Calculated properties

Calculations on damiaoite (PtIn2) with OFR2 yield a density of states within about 0.4 eV of the Fermi level of 0.420 states/eV per atom.

With r²SCAN, we obtain for the neutral point defect V(Ga) (next to 2 Ca, 8 Ga and 2 Ni) in CaNiGa4 (Pmma, orthorhombic) (24-atom supercell) a density of states within about 0.4 eV of the Fermi level of 0.245 states/eV per atom.

With TM, we obtain for the point defect Ni(Al) in D03 triiron aluminide (1 of 8 replaced) a density of states within about 0.4 eV of the Fermi level of 0.927 states/eV per atom, a spin polarisation near the Fermi level of -48.61 %, a net spin moment of the cell of 55.57 μB and a largest spin moment on one atom of 2.442 μB.

Calculations on the neutral point defect V(Si) (next to 6 Ru and 3 Zr) in ZrRuSi (Cc, monoclinic) (36-atom supercell) with PBEsol (remark: doubtful: the average over energy may be far from the value at the Fermi level itself, and can even change the other way) yield a density of states within about 0.4 eV of the Fermi level of 0.433 states/eV per atom.

With HSE06, we obtain for CuFe2Ge2 (Pmma, orthorhombic) a density of states within about 0.4 eV of the Fermi level of 0.281 states/eV per atom, a spin polarisation near the Fermi level of -16.33 % and a largest spin moment on one atom of 2.727 μB.

Calculations on the point defect Ti(In) in α′-Ag3In (1 of 8 replaced) with LDA yield a density of states within about 0.4 eV of the Fermi level of 0.366 states/eV per atom.

Calculations on the neutral point defect V(In) (site 3 of 4) in Ba2In5Al3 (P-4m2, tetragonal) (30-atom supercell) with MVS yield a density of states within about 0.4 eV of the Fermi level of 0.273 states/eV per atom.

Calculations on a neutral Si vacancy in orthorhombic TiNiSi (Pnma) (24-atom cell) with PBEsol yield a density of states within about 0.4 eV of the Fermi level of 0.694 states/eV per atom.

With HSE06, we obtain for the point defect Re(Cr) in L12-ordered CrPt3 (1 of 8 replaced) a density of states within about 0.4 eV of the Fermi level of 0.726 states/eV per atom, a spin polarisation near the Fermi level of 33.79 %, a net spin moment of the cell of 25.04 μB and a largest spin moment on one atom of 3.703 μB.

With r2SCAN+rVV10, we obtain for the point defect Ni(Co) in ScCo2ZnGe2 (P-3m1, trigonal) (1 of 12 replaced) a density of states within about 0.4 eV of the Fermi level of 0.607 states/eV per atom.

With HISS, we obtain for Hf3Zr4TiN8 (R-3m, rhombohedral) a density of states within about 0.4 eV of the Fermi level of 0.274 states/eV per atom.

Calculations on Ga8Al2AsPSb8 (Cm, monoclinic) with PBEsol yield a density of states within about 0.4 eV of the Fermi level of 0.052 states/eV per atom and an energy of mixing from Ga4AlAsSb4 and Ga4AlPSb4 in the R3m structure of -0.420 meV/atom.